Within PET-MAD-S 1.6 (machine-learned potential), Br$_{3}$FrRb$_{2}$ (space group P$\bar{3}$m1, no. 164) is found to have an atomic volume of 45.1 Å3/atom. Within DFT-PBEsol, Bi$_{4}$UY$_{3}$ (space group Pm$\bar{3}$m, no. 221) is found to have an atomic volume of 30.4 Å3/atom.